First-principles data

| compound | case | theory | smallest distance between an boron atom and any molybdenum atom [angstrom] | B solute Bader net charge [e] | extra boundary-normal displacement of the grains compared with the clean boundary (positive = expansion) [angstrom] |
|---|---|---|---|---|---|
| B at the Σ9 (114)[11̄0] symmetric tilt boundary in body-centred cubic Mo | interstitial solute, areal density 2.37 nm⁻² | DFT (r2SCAN) | 2.25 | -1.12 | 0.12 |